DFT (r2SCAN) run on Ba2 Bi1 O11 V3 in P21/c, neutral oxygen-site vacancy (v_O), O-rich regime finished: E_f = 3.96 eV
DFT (r2SCAN) run on Mn1 O4 Zr1 in P2/c, neutral oxygen-site vacancy (V_O), O-rich regime finished: E_f = 3.30 eV
DFT (r2SCAN) run on K2ZnSe2 in Ibam, neutral Zn vacancy, Zn-rich finished: E_f = 3.28 eV
DFT (r2SCAN) run on Ba2 Cu2 S5 Th1 in C2/m, neutral sulfur-site vacancy (V_S), S-rich regime finished: E_f = 3.79 eV